We ran r²SCAN on SnHfSr2O6 (space group P21/m) and found that its mh* along the heaviest direction is 6.03 m0, its VB1–VB2 splitting at the VBM is 0.15 eV, its minimum energy separation to the next conduction band for states near the CBM is 1.21 eV, its closest approach in energy of the top valence band to the next lower band around the VBM is 0.02 eV, its energy separation between the CBM and the opposite-spin conduction band edge is 0.00 eV and its magnitude of the exchange splitting of the valence band edge is 0.00 eV.
When Sn9CdSb2O24 (space group P2) is calculated with r²SCAN (remark: or more), the mh* along the heaviest direction is 50 m0.
When Ge2TeI2 (space group P-3m1) is calculated with r2SCAN+rVV10, the mh* along the heaviest direction is 0.97 m0, the VB1–VB2 splitting at the VBM is 1.36 eV, the minimum energy separation to the next conduction band for states near the CBM is 0.00 eV, the closest approach in energy of the top valence band to the next lower band around the VBM is 1.05 eV and the hole effective mass averaged in the layer plane is 0.30 m0.
When AuYO2 (space group R-3m) is calculated with r²SCAN, the mh* along the heaviest direction is 5.10 m0, the VB1–VB2 splitting at the VBM is 0.59 eV, the minimum energy separation to the next conduction band for states near the CBM is 1.76 eV, the closest approach in energy of the top valence band to the next lower band around the VBM is 0.48 eV, the average effective mass of the heavier carrier is 1.03 m0 and the average effective mass m* of the heavier charge carrier relative to that of the lighter one is 2.35.
When GaNaO2 (space group I-42d) is calculated with r²SCAN, the mh* along the heaviest direction is 2.811 m0 and the VB1–VB2 splitting at the VBM is 0.24 eV.
We ran r²SCAN on Ga2K2As2O7 (space group Imm2) (remark: or more) and found that its mh* along the heaviest direction is 50 m0.
When rhombohedral GeSe is calculated with r2SCAN+rVV10, the mh* along the heaviest direction is 0.31 m0, the VB1–VB2 splitting at the VBM is 2.19 eV, the minimum energy separation to the next conduction band for states near the CBM is 0.69 eV, the closest approach in energy of the top valence band to the next lower band around the VBM is 2.04 eV, the energy separation between the CBM and the opposite-spin conduction band edge is 0.00 eV and the magnitude of the exchange splitting of the valence band edge is 0.00 eV.
We ran r2SCAN+rVV10 on SnSr2 (space group Pnma) and found that its mh* along the heaviest direction is 1.88 m0, its VB1–VB2 splitting at the VBM is 0.26 eV, its minimum energy separation to the next conduction band for states near the CBM is 0.56 eV, its closest approach in energy of the top valence band to the next lower band around the VBM is 0.17 eV, its average effective mass of the heavier carrier is 0.46 m0 and its contrast between the preferred directions of electrons and holes is 37.1.